rhombohedral Cd₂BiCl (cadmium bismuth chloride) in R3m
functional: r²SCAN+D3(BJ)
electronic density of states near the Fermi level (within about 0.2 eV): 0.182 states/eV per atom
⟨v_F⟩: 3.811 10⁵ m/s

β-MoB in Cmcm
functional: DFT-PBEsol
electronic density of states near the Fermi level (within about 0.2 eV): 0.457 states/eV per atom
⟨v_F⟩: 5.670 10⁵ m/s